Computed values

* Ga-doped Si3Ge (P-4m2, 1.5×10²¹ cm⁻³, 4.17% of Si sites substituted), ordered alloy, periodic array of neutral dopants, site beside 2 Si and 2 Ge, at the undoped r2SCAN lattice, site symmetry mm2, no spin-orbit coupling: LAK on r²SCAN geometries (remark: not checked against measurements; another form is close in energy, and other methods may prefer it) Fermi velocity relative to that of the undoped band, corrected for supercell zone folding 1.01, spectral weight of the unfolded band at the Fermi surface 78 %, Ga-projected weight of the band at E_F 9.5 %, fraction of the band on the replaced host atom prior to doping, at the Fermi surface 2.8 %
* amorphous SiO2 with 4.1 OH per 100 Å² of surface, MoOCl4 adsorbed on a full inhibitor layer of bis(dimethylamino)dimethylsilane (bound by SiMe2(NMe2)2 + H* → SiC4H12N* + C2H7N; 2.1 per nm²), less one molecule per cell,, 1.45 nm² of surface per supercell: r²SCAN+rVV10 (remark: one patch of a glass that a learned potential made; the adsorbed precursor is ionized, so this holds only at about one per cell; the reference layer relaxed to a lower form; the slab has a lower form) d_min(Cl_molecule–H_surface) 2.18 Å, height of the precursor's Mo relative to the undisturbed layer's topmost non-H atom -1.0 Å, net molecular charge in the adsorbed state (Bader partitioning) -0.50 e
* C(ads) on Ru(0001) predosed with I to 5.9 atoms per nm², slab area 1.02 × 10⁻¹⁴ cm² per cell: RPBE//rev-vdW-DF2 (remark: the same calculation in rev-vdW-DF2 missed its lab check on clean surfaces) reaction energy of formation from gaseous CH4 and gaseous H2 2.19 eV, adsorption energy relative to that on the clean surface (positive = destabilized) 0.73 eV
* the reaction Ir(acac)(CO)2(g) + 2 AlI3(g) → IrAl(s) + Al(acac)I2(g) + 2 CO(g) + 2 I2(g), acac: acetylacetonate: ωB97M(2) with measured sublimation enthalpies and rev-vdW-DF2's formation energy of the solid (remark: the same calculation in ωB97M-V missed its lab check) Δ_rH(298 K) 1.29 eV
* gas-phase reaction La(NiPr2)3 → LaH(NiPr2)2 + iPrN=CMe2: PBE0-D3(BJ) (remark: not checked against measurements; the saddle lies below the separated products) one-step enthalpy of the transition state relative to the reactants at 298 K 93.0 kJ mol⁻¹, entropy change from reactants to transition state at 298 K and 1 bar, one step -13 J/(mol K)
* Ni_2 on β-Mo2N-structured tetragonal W2N(001), bare surface, lowest-energy geometry found, no chemical reaction with the support: r²SCAN+rVV10 (remark: this method missed its lab check; rests on an intact structure that is metastable against reacting with the surface; the slab's magnetism may be an artefact; the surface is metastable, as it has a lower form) E_b = [n E_adatom/slab − E_cluster/slab − (n − 1) E_slab]/n -0.18 eV, energy cost of splitting off one atom as an isolated adatom -0.35 eV, E_form per atom (vs. bulk metal) 0.53 eV, mean adsorption energy per atom relative to free atoms (positive = exothermic) 4.32 eV
* alpha-quartz GeO2 (space group P3121), F on O's site next to interstitial H, in its lowest form at each charge: HSE06 hybrid DFT (remark: not checked against measurements) lowest eigenvalue of the elastic dipole tensor in charge state 0 (positive for lattice expansion) -2.0 eV, P_2 (q = 0), elastic dipole tensor eigenvalue with P_1 ≤ P_2 ≤ P_3 (positive for expansion) 2.5 eV, P_1 in the 0 charge state (elastic dipole principal values ordered P_1 ≥ P_2 ≥ P_3, positive for dilatation of the crystal) 10.6 eV
* bare Mo(110) surface, reaction MoOF4 → MoOF3* + F* at a full inhibitor layer of aniline (bound by aniline → C6H6N* + ½ H2; 2.6 per nm²), 1.54 nm² of surface per supercell: optB88-vdW//r²SCAN+rVV10 (remark: not checked against measurements; the inhibitors move aside, over an unknown barrier; the top may be a constrained point on the way into the layer) transition-state energy relative to the separated reactants -0.48 eV
* amorphous oxide with a metal composition of In:Ga:Zn = 2:2:1, Ga atom (bonded to 4 O at 1.85 to 1.89 Å), defect-free quenched configuration #2: HSE06 on r²SCAN geometries (remark: such values missed their lab check; a learned potential made the glass) C_Q(⁷¹Ga) -16.6 MHz
* (Zn, Si)-codoped w-GaN with Zn on 16.7% and Si on 16.7% of cation sites, unstressed single-domain crystal, disorder represented by a single Ga32Zn8Si8N48 quasirandom cell: HSE06 hybrid DFT (remark: the same calculation in r2SCAN+rVV10 missed its lab check) piezoelectric strain constant d33 2.5 pm/V, piezoelectric strain constant d31 -1.3 pm/V, piezoelectric strain constant d15 -2.8 pm/V, effective piezoelectric coefficient d33,f of a clamped film along c 1.80 pm/V
* wurtzite AlN (space group P6_3mc), interstitial Ta (Ta_i), each chemical potential set to the energy per atom of the pure element: HSE06 hybrid DFT (remark: a lower state may be missing; a hybrid suits this metal reservoir poorly; not checked against measurements) formation energy with the Fermi level at midgap 9.64 eV, most stable charge state with the Fermi level at midgap 3 e, ΔE_f(q = +3) with the Fermi energy at the VBM 1.25 eV, ΔE_f(q = +2) with the Fermi energy at the VBM 4.21 eV, ΔE_f(q = +1) with the Fermi energy at the VBM 7.80 eV, ΔE_f(q = 0) with the Fermi energy at the VBM 12.04 eV
* amorphous oxide of In and Ga in the atomic ratio 2:1, O atom (bonded to 2 In and 2 Ga; to 3 In and 1 Ga without the defect; 3.49 Å from the defect) at interstitial H (charge +1; as a hydroxyl; nearest metals Ga at 2.4 Å, In at 2.4 Å, Ga at 2.6 Å, Ga at 2.6 Å and In at 2.8 Å): r2SCAN meta-GGA (remark: not checked against measurements; a learned potential made the glass; includes a lasting rearrangement of the glass; without the cell's charged background, about 0.2 eV higher per unit of positive charge; with the core hole its sign may differ) initial-state O 1s core-level binding energy shift relative to the O average in the defect-free film 0.57 eV, O 1s BE shift (initial state only, same atom, defective minus pristine) 0.66 eV
* water attack on cluster-modeled InP (In(OH)2(H2O)-PH2) with In-P bond rupture in aqueous solution, no further explicit waters, etchant at 1 mol/L, hydrolysis: DLPNO-CCSD(T)/CBS//B3LYP-D4 plus ωB97M-V/SMD solvation (remark: this method missed its lab check; includes the metal's uptake of water; the metal may hold too few waters) complexation free energy at 25 °C (reactant complex minus separated reactants) 8.6 kJ mol⁻¹, free energy of activation (ΔG‡) measured from the separate reactants for In-P bond rupture accompanied by In-O bond formation and hydrogen transfer at 25 °C 136.9 kJ mol⁻¹, Gibbs free energy of the product complex relative to the separated reactants at 25 °C 46.6 kJ mol⁻¹
* CsCl-type NiAl(110) / Cl (3.4 atoms/nm²) / CsCl-type NiAl(110) stack, stacking from bottom to top, close-packed rows parallel: PBEsol + Landauer transport (remark: the same calculation in r2SCAN missed its lab check on sharp joins of pure metals; an idealized interface; a lower structure may exist) area-specific resistance 0.925 fΩ m², mean electron reflection probability 48.8 %, specific Landauer conductance (per unit area) 0.5279 ×10¹⁵ S/m²
* glassy InGaZnO4, O atom (neighbours Ga at 1.86 Å (which has 4 O), In at 2.15 Å (6 O), In at 2.16 Å (5 O); 2.57 Å from the defect) at interstitial H (charge -1; as H on metal; nearest metals Zn at 1.7 Å, Ga at 1.7 Å, Ga at 3.1 Å, In at 3.4 Å and In at 3.4 Å): HSE06 ΔSCF on r²SCAN geometries (remark: not checked against measurements; a learned potential made the glass; usually not the lowest form at this charge; includes a lasting rearrangement of the glass; without the cell's charged background, about 0.2 eV higher per unit of positive charge) core-electron binding energy shift ΔCEBE of O 1s from the O mean in the defect-free film -0.41 eV
* vacancy of S beside a vacancy of S in the same plane in free-standing monolayer MoSSe (Janus 2H): HSE06 hybrid DFT (remark: the same atoms are lower as another defect; not checked against measurements) formation energy of the neutral defect relative to α-S 6.25 eV